Computed values

formula; space group; method; result; experiment
CeNCl; R-3m; r²SCAN+rVV10; hole effective mass mh* in the (001) plane 1.0 m0; -
monoclinic KCoHfS3; #11; r²SCAN shifted to the HSE06 gap; "index of refraction at 589 nm along a principal axis tilted 6° from a 2.38; 589 nm index of refraction with vibration direction nearly normal to (001) 2.60; RI at 589 nm (along b) 3.03"; -
HgTi2Se4; C2/m; r²SCAN+rVV10; DOS(EF) (with SOC) 0.18 per eV per atom; -
orthorhombic SrNi4C2; #65; DFT (r2SCAN); ⟨ε2^inter⟩ (800–2500 nm) 35; -
tetragonal HgGaAlSe4; #82; r²SCAN+rVV10; "Hg 5d orbital occupancy per atom 10; centre of gravity of the occupied Hg 5d states with respect to the top of the valence band -6.23 eV; Ga 4s orbital occupancy per atom 1.0; centre of gravity of the occupied Ga 4s states with respect to the top of the valence band -6.99 eV; Ga 4p orbital occupancy per atom 1.7; Al 3p orbital occupancy per atom 1.7"; -
Co2S3; P21/m; DFT (r2SCAN); "Co 3d orbital occupancy per atom 7.7; centre of gravity of the occupied Co 3d states with respect to the top of the valence band -2.11 eV; S 3p orbital occupancy per atom 4.5; centre of gravity of the occupied S 3p states with respect to the top of the valence band -4.21 eV"; -
Sc12Co6Al; Im-3; DFT (r2SCAN); N(EF) 0.68 per eV per atom; -
Ti2RuGa2; P4/mbm; DFT (r2SCAN); "Ti 3d orbital occupancy per atom 2.9; centre of gravity of the occupied Ti 3d states with respect to the Fermi energy -1.99 eV; Ru 4d orbital occupancy per atom 7.3; centre of gravity of the occupied Ru 4d states with respect to the Fermi energy -2.51 eV; Ga 4s orbital occupancy per atom 1.1; centre of gravity of the occupied Ga 4s states with respect to the Fermi energy -7.37 eV"; -
monoclinic LiSb3O8; #14; r²SCAN with spin–orbit coupling; "spin-splitting energy ΔE (VB) 0.00 meV; valence-band spin-splitting coefficient α 0.00 eV Å; SOC-induced conduction-band spin splitting 0.00 meV; linear spin-splitting coefficient of the conduction band 0.00 eV Å"; -
monoclinic CdNpBr6; #12; r²SCAN+rVV10; "hull distance 20 meV per atom; crystal binding energy relative to isolated atoms 3.27 eV/atom; crystallographic density Dx 5.35 g cm⁻³; formation energy with SOC -1.367 eV/atom"; -
tetragonal Zr2CrZn; #123; DFT (r2SCAN); "imaginary part of the interband dielectric function at 0.5 eV 32; imaginary part of the interband dielectric function at 0.75 eV 36; imaginary part of the interband dielectric function at 1 eV 30; imaginary part of the interband dielectric function at 1.25 eV 29; imaginary part of the interband dielectric function at 1.5 eV 25; imaginary part of the interband dielectric function at 2 eV 22"; -
NaPuO(AsO4); C2/c; DFT (r2SCAN); "modulus of the Pu atomic spin moment with SO coupling 3.31 μB; total spin magnetization with SOC 3.85 μB per formula unit"; -
monoclinic CuSeO3; #14; r²SCAN+rVV10; "effective electron mass in the b direction 14 m0; effective mass mn* for electrons 17° away from the c axis 18 m0; effective electron mass at 17° to the a* axis 50 m0"; -
rhombohedral NaAgSr2Cl6; #146; r²SCAN+rVV10; "electric field gradient Vzz at Na 0.138 ×10²¹ V/m²; sodium electric field gradient (EFG) asymmetry parameter 0.00; magnitude of e²qQ/h at the Na site 0.347 MHz; highest ν_NQR(Na) 0.174 MHz; electric field gradient Vzz at Ag 1.20 ×10²¹ V/m²; silver electric field gradient (EFG) asymmetry parameter 0.00"; -
tetragonal Hf2TaAl; #123; DFT (r2SCAN); volume per atom 19.4 Å³ per atom; -
hexagonal La3NiIn5; #189; DFT (r2SCAN); "orbital-resolved DOS at EF for La 5d (eV⁻¹ per La atom) 0.54; orbital-resolved DOS at EF for La 4f (eV⁻¹ per La atom) 0.058; orbital-resolved DOS at EF for Ni 3d (eV⁻¹ per Ni atom) 0.54; orbital-resolved DOS at EF for In 5s (eV⁻¹ per In atom) 0.073; orbital-resolved DOS at EF for In 5p (eV⁻¹ per In atom) 0.22"; -
tetragonal TiIrPtGa; #119; DFT (r2SCAN); "avg. Bader charge (Ti) 1.57 e; avg. Bader charge (Ir) -1.07 e; avg. Bader charge (Pt) -1.04 e; avg. Bader charge (Ga) 0.54 e"; -
rhombohedral Sr3HgPtO6; #167; r²SCAN shifted to the HSE06 gap; "static refractive index n(0) 2.19; electronic dielectric constant 4.78; index of refraction n for 589 nm light 2.27; zero-frequency electronic birefringence Δn(0) 0.204; birefringence Δn at 589 nm 0.255; direct absorption edge (α = 1 μm⁻¹) 3.41 eV"; -
monoclinic FePd8Ag2; #12; DFT (r2SCAN); N(EF) 0.63 per eV per atom; -
monoclinic Sr2CaSnSe4; #10; r²SCAN with spin–orbit coupling; "spin-splitting energy ΔE (VB) 0.00 meV; valence-band spin-splitting coefficient α 0.00 eV Å; SOC-induced conduction-band spin splitting 0.00 meV; linear spin-splitting coefficient of the conduction band 0.00 eV Å"; -
monoclinic Ba2NiP3; #14; hybrid DFT (HSE06); calculated band gap Eg 0.00 eV; -
tetragonal Fr2MnCl4; #139; r²SCAN+U+rVV10; "me* (∥ ab) 0.36 m0; electron effective mass along the c axis 0.44 m0"; -
Zn2SiO4-III; -; GW (G₀W₀@r²SCAN); calculated band gap Eg 5.81 eV; Zn2SiO4 (willemite, R-3): band gap 5.4 eV
orthorhombic La2RuP; #38; DFT (r2SCAN); volume per atom 24.0 Å³ per atom; -
CaTiWO6; P-31c; hybrid DFT (HSE06); "calculated Eg (direct) 4.94 eV; calculated Eg^SOC 4.81 eV; calculated direct band gap with SOC 4.84 eV"; -
orthorhombic LaMn2PN; #63; DFT (r2SCAN); "elastic constant C11 209 GPa; elastic constant C12 65.8 GPa; elastic constant C13 75.2 GPa; elastic constant C22 232 GPa; elastic constant C23 27.9 GPa; elastic constant C33 199 GPa"; -
Sr2Ga7Sn; P-4m2; DFT (r2SCAN); "average Bader volume of Sr 20.0 Å^3; average Bader volume of Ga 22.2 Å^3; average Bader volume of Sn 27.8 Å^3"; -
triclinic ScSe2I2; #2; r²SCAN+rVV10; "average Bader volume of Sc 11.2 Å^3; average Bader volume of Se 30.8 Å^3; average Bader volume of I 46.5 Å^3"; -
tetragonal CaLa2Pt4Ge3; #115; DFT (r2SCAN); "dNN(Pt–Ge) 2.45 Å; dNN(Ca–Pt) 2.76 Å; dNN(La–Ge) 3.30 Å"; -
rhombohedral CaCuTi(PO4)3; #161; DFT (r2SCAN); "largest sphere-integrated spin magnetic moment 1.08 μB; average spin splitting in the highest 1 eV of occupied states 0.008 eV; mean spin splitting ⟨ΔEs⟩ of the empty bands (lowest 1 eV) 0.004 eV; ΔE (lowest non-altermagnetic order minus lowest altermagnetic order) 27 meV per magnetic atom"; -
orthorhombic LaRhPt4; #65; DFT (r2SCAN); "unscreened free-carrier plasma energy ħω_p 4.45 eV; smallest principal value of unscreened ħω_p 3.83 eV; −ε1/ε2 at 633 nm 0.35; solar-weighted absorptance of an optically thick sample 34 %; daylight transmittance of a 10 nm film 20 %; hyperbolic bandwidth 0.00 eV"; -
monoclinic Rb2NbSe2S; #12; r²SCAN+rVV10; splitting of the top two valence bands 1.33 eV; -